Simulation summary

| compound | case | method | remark | transition level above valence band of amorphous ZrO2 (0/-1) [eV] | transition level above valence band of amorphous ZrO2 (-1/-2) [eV] |
|---|---|---|---|---|---|
| oxygen interstitial close to the amorphous ZrO2/amorphous Al2O3 interface | a-Al2O3 side, 4.9 Å from interface 1, nearest neighbors 2 Al and 1 O (q = +2), 4 Al (q = -2) | r2SCAN | one site in one model; a metastable level in HSE06; includes a wider rearrangement of the stack; not converged with the cell's size; the same calculation in HSE06 missed its lab check | 1.25 | 1.11 |